WC gives BaCa₂PbS (barium calcium lead sulfide) in P4/mmm a bulk modulus B0 of 37 GPa.
PBEsol predicts that K₂AuF₄ (potassium gold fluoride) in C2/m (P2/c symmetry prior to optimization) (remark: doubtful) has a DOS within ~0.4 eV of EF of 0.347 states/eV per atom.
PET-OMat-S+D3(BJ) (machine-learned potential) predicts that zinc-blende ZnS (+2.4% isotropic strain within the (001) plane) has a strain energy Es of 5.987 meV per atom and an average in-plane normal stress (+ tensile, − compressive) of 2.013 GPa.
PBE gives the Ta-Nb-Ga compound Ta₃Nb₃Ga₄ in Amm2 an E_form of -0.29 eV atom⁻¹.
r2SCAN predicts that YSc₂N₃ (yttrium scandium nitride) in Cmcm (uniaxially strained by -2.25% along [010]) has a hole effective mass (harmonic mean over directions) of 0.363 mₑ, a strain energy Es of 1.813 meV per atom and an axial stress under uniaxial loading (tensile positive) of -1.625 GPa.
PBE gives the Fe-Pt-Ni compound FePtNi₂ in P3m1 a unit cell dimension a of 2.644 Å, a c of 8.356 Å, a density of 12.09 g/cm³ and a mean NN distance of 2.529 Å.
LDA predicts that NiAs-type CrSb has a DOS within ~0.2 eV of EF of 0.641 states/eV per atom, a Fermi velocity averaged over the Fermi surface of 4.132 10⁵ m/s, a spin polarization around the Fermi energy of 20.03 % and a largest on-site spin moment of 2.465 μB. Experiment gives it an ordered moment of 2.7 μB (for Cr, 298 K, neutron diffraction).
PET-OMAD-S (machine-learned potential) gives ZrSiC₂ in P6₃mc (remark: without LO-TO splitting) a top zone-centre optical mode of 781 cm-1.
HSE03 predicts that Pb₂ZrHfO₆ (lead zirconium hafnium oxide) in Amm2 has a calculated electronic band gap of 3.49 eV.
PBE predicts that the Li-Mg compound LiMg in P6̄m2 has an E_form of -0.03 eV atom⁻¹.
PET-OMat-S (machine-learned potential) predicts that the Sn-Al compound SnAl₇ in P4/mmm has a lowest zone-centre optic mode frequency (negative when imaginary) of 76.25 cm-1.
PBEsol predicts that the Co-Cu-Ga compound Co₃Cu₄Ga in P3m1 has a density of 9.087 g/cm³, a mean NN distance of 2.482 Å, a unit cell dimension a of 2.530 Å, a c of 16.50 Å and an average nearest-neighbor distance at the 12-coordinate Ga site of 2.576 Å.